Within rev-vdW-DF2, decomposition of adsorbed Al(CH<sub>3</sub>)F to adsorbed AlF and adsorbed CH<sub>3</sub> on Al/Co-terminated CoAl(110) (remark: this method missed its lab check) is found to have an activation energy from the adsorbed reactant of 0.25 eV.
Within RPBE//rev-vdW-DF2, the reaction cyclo[CH(SiCl3)CHCHCHCH]* → (Cp)* + SiCl3* on Co/Si-terminated CoSi2(110) is found to have an activation energy from the adsorbed reactant of 1.79 eV and a transition-state energy referenced to the vapor-phase reactant of 1.80 eV.
the reaction Ir(EtCp)(cod)* → Ir(EtCp)* + cod* on Ir(111) precovered with 7.4 O per nm² (1.61 nm² cell, cod: 1,5-cyclooctadiene) was studied in rev-vdW-DF2 (remark: this method missed its lab check on clean surfaces' barriers; includes a transfer of charge that depends on the cell, and is probably overstated; DFT didn't follow the whole path), where its activation energy from the adsorbed reactant equals 1.87 eV.
the dissociation of SiH<sub>2</sub>N(C(CH<sub>3</sub>)(NCH<sub>3</sub>))(CH<sub>3</sub>)* into SiHN(C(CH<sub>3</sub>)(NCH<sub>3</sub>))(CH<sub>3</sub>)* and H* on Co(0001) was studied in optB88-vdW//rev-vdW-DF2 (remark: the same calculation in rev-vdW-DF2 missed its lab check), where its activation energy from the adsorbed reactant equals 0.21 eV.
the reaction SiH2N(C(CH3)(NCH(CH3)2))(CH(CH3)2)* → SiHN(C(CH3)(NCH(CH3)2))(CH(CH3)2)* + H* on Ni/Si-terminated NiSi(010) (axes b < a < c) was studied in optB88-vdW//rev-vdW-DF2 (remark: the same calculation in rev-vdW-DF2 missed its lab check), where its activation energy from the adsorbed reactant equals 0.42 eV.
Cl transfer from Al(N(CH<sub>3</sub>)<sub>2</sub>)3Cl* to the Al/Rh-terminated RhAl(110) surface to give Al(N(CH<sub>3</sub>)<sub>2</sub>)3* and Cl* was studied in rev-vdW-DF2 (remark: this method missed its lab check), where its activation energy from the adsorbed reactant equals 0.95 eV.
the bond scission of adsorbed Al(CH<sub>3</sub>O)Cl that gives AlCl* and CH<sub>3</sub>O* on the Al-terminated (110) surface of Al<sub>3</sub>Ta was studied in RPBE//rev-vdW-DF2 (remark: the saddle has no imaginary mode on a rigid slab), where its activation energy from the adsorbed reactant equals 0.78 eV.
the reaction Ta(NH)Cl4* → Ta(HCl)NCl3* on N-terminated ε-TaN(10-11) was studied in RPBE//rev-vdW-DF2 (remark: a bond is so stretched that an adsorbate may be little more than its pieces; the barrier may be too low, as DFT didn't follow the whole path; the barrier may be far too high, as the path may not begin at the reactant's lowest pose), where its activation energy from the adsorbed reactant equals 2.27 eV.